DFT results

We ran r²SCAN on the AsNbTi (112) surface (Pnma) and found that its specific surface energy is 1.81 J/m².
We ran r²SCAN on the (001) surface of LaGe (Pnma) and found that its specific surface energy is 0.78 J/m².
We ran r²SCAN on the SiTa2 (111) surface (I4/mcm) and found that its specific surface energy is 2.75 J/m².
We ran r²SCAN on the NiAs-type PdSb (10-11) surface and found that its specific surface energy is 0.78 J/m².
We ran r²SCAN on the (110) surface of Ca16HfGe15N32 (I-4) and found that its specific surface energy is 1.44 J/m².
We ran LDA on the MAX-phase AlCCr2 (10-11) surface (spin-unpolarized) and found that its specific surface energy is 2.68 J/m².
We ran r²SCAN on the MoO6W (010) surface (Amm2) and found that its specific surface energy is 0.63 J/m².
When the B3Cr5 (110) surface (I4/mcm) (spin-unpolarized) is calculated with r²SCAN, the specific surface energy is 3.88 J/m².
When the (20-21) surface of TiP-type ZrAs (P63/mmc) is calculated with r²SCAN, the specific surface energy is 1.29 J/m².
We ran r2SCAN+rVV10 on the HgMgSe2 (010) surface (Pmn2_1) and found that its specific surface energy is 0.32 J/m².
We ran r²SCAN on the Cl5LaSr (100) surface (C2/c) (alternative termination) (remark: may be polar) and found that its specific surface energy is 0.56 J/m².
We ran r2SCAN+rVV10 on the beta-Li2O3Ti (13-3) surface and found that its specific surface energy is 1.04 J/m².
We ran r2SCAN+rVV10 on the CsI4 (101) surface (P2_1/c) and found that its specific surface energy is 0.17 J/m².
We ran r²SCAN on the (010) surface of LaZrPt (Pnma) and found that its specific surface energy is 1.28 J/m².
We ran r²SCAN on the (001) surface of ThTaN3 (Pnma) and found that its specific surface energy is 1.52 J/m².
We ran r²SCAN on the GaNi9Sr2 (130) surface (Cmmm) and found that its specific surface energy is 1.48 J/m².
When the Ge2SiSn (102) surface (I-42d) is calculated with r2SCAN+rVV10, the specific surface energy is 1.21 J/m².
We ran r2SCAN+rVV10 on the F5TeTl (011) surface (Pnma) and found that its specific surface energy is 0.28 J/m².
When the AsN3Zn2 (100) surface (Cmc2_1) is calculated with r²SCAN, the specific surface energy is 1.30 J/m².
We ran r²SCAN on the HfOZr (01-11) surface (P3m1) and found that its specific surface energy is 1.71 J/m².
When the N2O3Zr3 (010) surface (Cmcm) is calculated with r²SCAN, the specific surface energy is 1.19 J/m².
When the double perovskite Ba2CaIrO6 (331) surface is calculated with r²SCAN, the specific surface energy is 1.19 J/m².
We ran r²SCAN on the (101) surface of BaMg2F6 (P4/mmm) (remark: may be polar) and found that its specific surface energy is 0.83 J/m².
We ran r²SCAN on the (101) surface of Cu2InAlSe4 (I-4) and found that its specific surface energy is 0.43 J/m².